Calculated properties

We ran DFT (PBEsol) on hexagonal CdIn₃(0001) (space group P6₃/mmc) (13.5 Å film) (remark: doubtful) and found that its density of states at the Fermi level is 0.421 states/eV per atom. When monoclinic PtCu₅ (space group C2/m) is calculated with DFT (PBEsol), the density of states at the Fermi level is 0.363 states/eV per atom. When PbSiGe2 (space group P3m1) is calculated with DFT (PBE), the density of states at the Fermi level is 0.123 states/eV per atom. We ran SCC-DFTB (tight binding) on orthorhombic AgSi₄(100) (space group Fmmm) (9.8 Å film) and found that its density of states at the Fermi level is 0.157 states/eV per atom. We ran DFT (PBE) on orthorhombic TaTiSi₂ (space group Pmc2₁) (remark: doubtful) and found that its density of states at the Fermi level is 0.458 states/eV per atom. When the (111) surface of Rh (space group Fm-3m) (6.5 Å film) is calculated with DFT (PBE), the density of states at the Fermi level is 1.630 states/eV per atom. When orthorhombic ZrNb₂(010) (space group Fmmm) (9.9 Å film) is calculated with DFT (PBEsol) (remark: doubtful), the density of states at the Fermi level is 1.544 states/eV per atom. We ran DFT (PBEsol) on monoclinic Pt₂GeSi (space group P2₁/m) and found that its density of states at the Fermi level is 0.237 states/eV per atom. We ran DFT (LDA) on a free-standing 2D crystal of orthorhombic WVS₄ (space group Pmmn) (1 layer) and found that its density of states at the Fermi level is 0.474 states/eV per atom. We ran AM05 on orthorhombic NiSi (space group Pmmn) and found that its density of states at the Fermi level is 0.272 states/eV per atom and its Fermi-surface average of vF is 5.783 10⁵ m/s. When orthorhombic PtNiGeSi(100) (space group Pmn2₁) (10.7 Å film) is calculated with WC, the density of states at the Fermi level is 0.317 states/eV per atom. We ran DFT (PBE) on bcc In(111) (6.6 Å film) (remark: doubtful) and found that its density of states at the Fermi level is 0.537 states/eV per atom. We ran DFT (PBE) on the (110) surface of MgTiAgTl (space group F-43m) (4.8 Å film) and found that its density of states at the Fermi level is 0.767 states/eV per atom. We ran DFT (r2SCAN) on a free-standing 2D crystal of hexagonal LiC₁₂ (space group P6/mmm) (1 layer) and found that its density of states at the Fermi level is 0.182 states/eV per atom. We ran PW91 on the (101) surface of δ′-Ti2N (space group I41/amd) (11.2 Å film) and found that its density of states at the Fermi level is 0.767 states/eV per atom. We ran DFT (PBEsol) on rhombohedral Si₂CGe(11-20) (space group R3m) (6.9 Å film) and found that its density of states at the Fermi level is 0.300 states/eV per atom. When monoclinic AgSe(010) (space group C2/c) (8.2 Å film) is calculated with DFT (LDA), the density of states at the Fermi level is 0.662 states/eV per atom. When orthorhombic BaSi(001) (space group Cmcm) (4.1 Å film) is calculated with DFT (LDA), the density of states at the Fermi level is 1.020 states/eV per atom. We ran optB88-vdW on the (110) surface of B2 CoFe (space group Pm-3m) (16.1 Å film) and found that its density of states at the Fermi level is 0.699 states/eV per atom, its spin polarization P close to the Fermi level is -58.96 % and its largest atomic spin magnetic moment is 2.840 μ_B. When the (11-20) surface of WC-type MoN (space group P-6m2) (10.0 Å film) is calculated with DFT (PBE), the density of states at the Fermi level is 0.468 states/eV per atom. We ran DFT (PBEsol) on monoclinic Ta₅Nb(100) (space group P2/m) (8.5 Å film) and found that its density of states at the Fermi level is 1.370 states/eV per atom. We ran DFT (r2SCAN) on LuS (space group P63/mmc) and found that its density of states at the Fermi level is 0.588 states/eV per atom and its Fermi-surface average of vF is 4.661 10⁵ m/s. When monoclinic SnCuO₂ (space group Cm) is calculated with r²SCAN+rVV10, the density of states at the Fermi level is 0.261 states/eV per atom. When rhombohedral SbGaSe₂Te (space group R3m) is calculated with DFT (r2SCAN), the density of states at the Fermi level is 0.113 states/eV per atom.